Calculated properties

Cr2Sn3O8(P2O7)2 [P-1] by G0W0@r2SCAN -> theoretical band gap by G0W0 4.73 eV
Rb2BaO2 [R-3m] by G0W0@r2SCAN -> theoretical band gap by G0W0 2.27 eV
CaSi2O5 [P2_1/c], atoms: as cut by G0W0@r2SCAN -> theoretical band gap by G0W0 8.35 eV
Pr4PdO7 [C2/m] by G0W0@r2SCAN (remark: 4f levels left out) -> theoretical band gap by G0W0 2.21 eV
Nb2Mo2O11 [Imm2] by G0W0@r2SCAN -> theoretical band gap by G0W0 3.68 eV
SrPr2Sc2O7 [Cmc21], against: Si by G0W0@r2SCAN (remark: 4f levels left out) -> theoretical band gap by G0W0 6.38 eV
Rb2BaHfO4 [P2/c] by G0W0@r2SCAN -> theoretical band gap by G0W0 5.14 eV
Na2Hf(BO3)2 [R-3] by G0W0@r2SCAN -> theoretical band gap by G0W0 8.00 eV
NbS2Cl2 [C2/m] by G0W0@r2SCAN -> theoretical band gap by G0W0 2.73 eV; vs experimental value: band gap = 1.89 eV (single crystal, 298 K, indirect, optical absorption)
BaTe3O9 [P21/m] by G0W0@r2SCAN -> theoretical band gap by G0W0 3.84 eV
Ca2Y2HfSi3O13 [P-1] by G0W0@r2SCAN -> theoretical band gap by G0W0 8.01 eV
LiAlGe2Se4 [P2_1/c], against: water by G0W0@r2SCAN -> theoretical band gap by G0W0 2.66 eV
CsNdMgTe3 [Cmcm] by G0W0@r2SCAN (remark: 4f levels left out) -> theoretical band gap by G0W0 2.98 eV
AlAsO4 [I41md] by G0W0@r2SCAN -> theoretical band gap by G0W0 3.80 eV
TlSmMo2O8 [Pbcn] by G0W0@r2SCAN (remark: 4f levels left out) -> theoretical band gap by G0W0 5.26 eV
CdSiP2 [I-42d] by G0W0@r2SCAN -> theoretical band gap by G0W0 2.17 eV; vs experimental value: band gap = 2.2 eV (chalcopyrite, 298 K)
InO [I4/mmm] by G0W0@r2SCAN -> theoretical band gap by G0W0 1.82 eV
PbSn(PO4)2 [P21/c] by G0W0@r2SCAN -> theoretical band gap by G0W0 6.94 eV
HgCd2Se2S [Cmc2_1] by G0W0@r2SCAN -> theoretical band gap by G0W0 1.28 eV
Hg2(HF)(OH)2F2 [P2_1] by G0W0@r2SCAN -> theoretical band gap by G0W0 3.95 eV
CdCN2 [R-3m] by G0W0@r2SCAN -> theoretical band gap by G0W0 4.22 eV
Cd(OH)F [P-3m1] by G0W0@r2SCAN -> theoretical band gap by G0W0 4.91 eV
Ca2HfO4 [Pbca] by G0W0@r2SCAN -> theoretical band gap by G0W0 6.93 eV
Tl2ReTc3O16 [P-1] by G0W0@r2SCAN -> theoretical band gap by G0W0 3.92 eV